Computed values

Compound	Case	Theory	Remark	Result
glassy InGaZnO4	O atom (bonded to 2 In and 1 Zn; 3.61 Å from the defect) at an O vacancy (charge +2; the missing O was bonded to 1 In, 1 Ga and 1 Zn; nearest metals In at 2.1 Å, Ga at 2.3 Å, Zn at 2.4 Å, In at 3.0 Å and In at 3.4 Å)	r2SCAN	such values missed their lab check; a learned potential made the glass	quadrupole coupling C_Q of ¹⁷O 4.68 MHz; field-gradient asymmetry η 0.12
dried amorphous SiO2, with strained, exposed Si and 1.4 free OH per nm²	band of the antisymmetric C-H stretch of CH3 bonded to Si (6 modes per cell) at the reacting site after the step O-H* + SiMe3(NMe2) → O-SiMe3* + HNMe2, 1.5 nm² cell	r²SCAN+rVV10	one small patch, and a learned potential made the glass; the product may have lower forms	mean length of the stretching bonds 1.094 Å; Cartesian force constant between the bond's two atoms (along the bond) 30.0 eV/Å²